Within r2SCAN, oxygen vacancy with incorporated fluorine near the interface between amorphous Hf0.5Zr0.5O2 and the amorphous SiO2 beneath it (a-Hf0.5Zr0.5O2 side of interface 1, d = 0.3 Å) (remark: one site in one model; a metastable level in HSE06; the same calculation in HSE06 missed its lab check) is found to have a transition level above valence band of amorphous Hf0.5Zr0.5O2 (+1/0) of 3.87 eV.